Calculated properties

## CoZnO2 (Cm)
PBEsol results
formation energy: -1.05 eV per atom

## MoWNb2Se8 (Imm2)
LDA results
formation energy: -0.74 eV per atom

## MnWO4 (Cmmm)
PBEsol results
formation energy: -1.96 eV per atom
measured: MnWO4 (P2/c): formation enthalpy -1306 kJ/mol (298 K)

## NbP (P-6m2)
PBE results
formation energy: -1.03 eV per atom

## Co10B4CTe (I422)
MACE-MPA-0 (machine-learned potential) results
formation energy: -0.07 eV per atom

## Co5Pt3Ni2 (P2/m)
LDA results
remark: doubtful
formation energy: -0.01 eV per atom

## SiC (P3m1)
PET-OMat-S (machine-learned potential) results
formation energy: 0.28 eV per atom
measured: SiC (β, F-43m): formation enthalpy -65.27 kJ/mol, or -0.3382 eV/atom (298.15 K)

## RuHfCa2O6 (C2/m)
PBE results
formation energy: -2.59 eV per atom

## SnW3Se3Te5 (Pm)
r2SCAN+D3(BJ) results
formation energy: -0.11 eV per atom

## Ni3Pt3Fe2 (Cmmm)
revTPSS results
remark: doubtful: it includes the strain energy of another functional's geometry
formation energy: -0.16 eV per atom

## SnSi2O6 (C2)
PBE results
formation energy: -2.30 eV per atom

## Pb3GeTe4 (P4/mmm)
WC results
remark: doubtful: it includes the strain energy of another functional's geometry
formation energy: -0.25 eV per atom

## RbNaPtI6 (F-43m)
PBE results
remark: doubtful: it includes the strain energy of another functional's geometry
formation energy: -0.79 eV per atom

## TiO2 (C222_1)
PBEsol results
remark: doubtful: it includes the strain energy of another functional's geometry
formation energy: -3.05 eV per atom
measured: TiO2 (rutile, P42/mnm): formation enthalpy -945 kJ/mol, or -3.26 eV/atom (298.15 K)

## FeMnC2O6 (R-3)
PBE results
formation energy: -1.31 eV per atom

## NbTaS5 (I4mm)
PBE results
formation energy: -0.54 eV per atom